Computed values

crystal & symmetry & system & theory & remark & result \\
\hline
(110) Ge$_2$C surface & I4$_1$/amd, #141 & thickness t = 3.7 Å & HSE06 & doubtful: it includes the strain energy of another functional's geometry & surface energy γ 1.6 J m-2 \\
ordered Hg$_{0.2}$Zn$_{0.8}$S$_{0.2}$Te$_{0.5}$Se$_{0.3}$ & C2, #5 & - & CAM-B3LYP & - & onset energy of strong light absorption (abs. coeff. 10/μm) 4.752 eV; reflectivity R(λ = 589 nm) 15.68 %; n(589 nm) 2.311; extinction coefficient at 589 nm 0.000; n(193 nm) 2.914; extinction coefficient at 193 nm 0.842 \\
CaK$_2$Br$_4$ & - & (100)-oriented slab, roughly 12 angstroms thick, using the ordered phase's crystallographic axes, outermost bromine atoms replaced by chlorine & rev-vdW-DF2 & - & ionization potential (IP) 6.1 eV \\
Ga$_2$Ba$_3$ & P4/mbm, #127 & neutral Ga monovacancy, 40 atoms per supercell & PBEsol & - & mean density of states in a window of roughly ±0.4 eV centred on E$_F$ 1.204 states/eV per atom \\
ordered Cd$_3$SnS$_2$Te$_{0.5}$Se$_{1.5}$ & Fmm2, #42 & - & PET-OMat-S (machine-learned potential) & - & mean atomic volume 24 A^3/atom \\
1T-niobium diselenide & - & Ni incorporated on the Nb sublattice, doped with 25% nickel & HSE06 & - & mean density of states in a window of roughly ±0.4 eV centred on E$_F$ 0.469 states/eV per atom \\
(001) CrSr$_2$N$_3$ surface & P$\bar{1}$, #2 & thickness t = 12.1 Å & HSE06 & - & ionization potential (IP) 3.9 eV \\
YPSe & P21/m & - & HSE06 & - & calculated band-gap energy 0.0 eV \\
CuLaBaO$_4$ & I4mm, #107 & Zn incorporated on the Cu sublattice, 1 of 5 replaced & HSE06 & doubtful: the average over energy may be far from the value at the Fermi level itself, and can even change the other way & mean density of states in a window of roughly ±0.4 eV centred on E$_F$ 0.169 states/eV per atom \\
RhAg8 & I4/mmm & (001) surface, 6.1 Å film & N12 & - & work function Φ 4.1 eV \\
(10$\bar{1}$0) HfSc$_2$Mg surface & R$\bar{3}$m, #166 & thickness t = 4.6 Å & HSE06 & doubtful: it includes the strain energy of another functional's geometry & surface energy γ 1.4 J m-2 \\
Au8Ga3Sn2 & C2/m & (100) surface, 13.4 Å film & BEEF-vdW & doubtful & mean density of states in a window of roughly ±0.2 eV centred on E$_F$ 0.407 states/eV per atom \\